{"formula": "ZnAl2Se4", "sg": "I-4", "case": "-3% uniaxial strain along [001], other dimensions held", "xc": "DFT (PBE)", "lowest optical phonon at the zone centre (negative if imaginary) [cm⁻¹]": 81.18}
{"formula": "LuAuSn", "sg": "F-43m", "case": "at p = 2 GPa", "xc": "DFT (r2SCAN)", "lowest optical phonon at the zone centre (negative if imaginary) [cm⁻¹]": 137.0}
{"formula": "PaIr3", "sg": "Pm-3m", "xc": "optB86b-vdW", "lowest optical phonon at the zone centre (negative if imaginary) [cm⁻¹]": 127.2}
{"formula": "Sc2SeTe2", "case": "nanosheet", "xc": "DFT (LDA)", "lowest optical phonon at the zone centre (negative if imaginary) [cm⁻¹]": 56.57}
{"formula": "TaVN2", "sg": "Cm", "xc": "MACE-MPA-0 (machine-learned potential)", "remark": "doubtful: it relaxed to a cell whose proportions differ from the given one's by over 8%", "lowest optical phonon at the zone centre (negative if imaginary) [cm⁻¹]": 43.88}
{"formula": "SrMgOS", "sg": "R3m", "xc": "MACE-MPA-0 (machine-learned potential)", "lowest optical phonon at the zone centre (negative if imaginary) [cm⁻¹]": 96.42}
{"formula": "Sb2TaMoO8", "sg": "I-4", "xc": "SevenNet-l3i5 (machine-learned potential)", "lowest optical phonon at the zone centre (negative if imaginary) [cm⁻¹]": -112.4}
{"formula": "InGaAsBi", "sg": "Pmm2", "xc": "DFT (LDA)", "lowest optical phonon at the zone centre (negative if imaginary) [cm⁻¹]": 32.22}
{"formula": "MgCdTe2", "sg": "P4/mmm", "case": "uniaxial strain ∥ [001]: -1.5%, transverse dimensions constant", "xc": "DFT (r2SCAN)", "lowest optical phonon at the zone centre (negative if imaginary) [cm⁻¹]": 30.34}
{"formula": "B2AsSb", "sg": "P-4m2", "case": "+2% (001) biaxial strain", "xc": "WC", "lowest optical phonon at the zone centre (negative if imaginary) [cm⁻¹]": 152.1}
{"formula": "NiAl7", "sg": "I4/mmm", "case": "+2.4% biaxial strain in the (001) plane", "xc": "DFT (PBEsol)", "lowest optical phonon at the zone centre (negative if imaginary) [cm⁻¹]": 54.95}
{"formula": "In4PAs3", "sg": "Cmm2", "case": "+3.6% biaxial strain in the (100) plane", "xc": "GFN1-xTB (tight binding)", "lowest optical phonon at the zone centre (negative if imaginary) [cm⁻¹]": 34.31}